Simulation summary

transition-state theory on rev-vdW-DF2//r²SCAN+rVV10 gives the ligand transfer F* + GeCl4 → Cl* + GeFCl3, which hands Cl to a top Si atom (originally bonded to 3 O and 1 F) on a-SiO2 with an areal fluorine density of 4.1×10¹⁴ cm⁻² (1.45 nm² cell) (remark: r2SCAN+rVV10 missed its lab check on barriers; one patch of a glass that a learned potential made; the surface is metastable, as it has a lower form) a log10 of the reaction rate per free site (s⁻¹) from the gas at 1 Torr and 150 °C of -18.1, a log10 of the reaction rate per free site (s⁻¹) from the gas at 1 Torr and 250 °C of -14.5, a log10 of the reaction rate per free site (s⁻¹) from the gas at 1 Torr and 350 °C of -12.0, a log10 k (k in s⁻¹) at 150 °C, starting from the adsorbed state of -11.6, a log10 k (k in s⁻¹) at 250 °C, starting from the adsorbed state of -7.1 and a log10 k (k in s⁻¹) at 350 °C, starting from the adsorbed state of -4.1. transition-state theory on ωB97M-V//r²SCAN+rVV10 gives the reaction AsH3(g) + Cl* → AsH2* + HCl(g) (exchange with a surface group; the two bonds swap partners) at a surface Ge atom on Cl-covered Ge(110) (1.36 nm² cell) (remark: not checked against measurements; includes the strain of a crowded layer) a log10 of the reaction rate per free site in s⁻¹ from the gas at 1 Torr and 300 °C of -16.7, a log10 of the reaction rate per free site in s⁻¹ from the gas at 1 Torr and 400 °C of -13.9, a log10 of the reaction rate per free site in s⁻¹ from the gas at 1 Torr and 500 °C of -11.9, a log10 k (s⁻¹) for barrier crossing from the adsorbed state, 300 °C of -9.2 and a log10 k (s⁻¹) for barrier crossing from the adsorbed state, 400 °C of -6.2.